First-principles data

a single Co adatom on the Co_0.75Ni_0.25 surface alloy on Co(0001) (alloyed in the top layer only) was studied in transition-state theory on r2SCAN+rVV10 with RPBE's prefactor (remark: not checked against measurements; the added element's arrangement is assumed; only a scale, as the barrier is under 3 kT), where its rate per path of hopping in the easiest direction (400 °C) equals 1.8e+11 s⁻¹. a vacancy of O in free-standing monolayer SnO was studied in r2SCAN+rVV10 with spin–orbit coupling (remark: such values missed their lab check), where its transition level above valence band (-1/-2) equals 3.18 eV, its transition level below conduction band (-1/-2) equals 0.23 eV and its transition level relative to the vacuum level (-1/-2) equals -2.68 eV.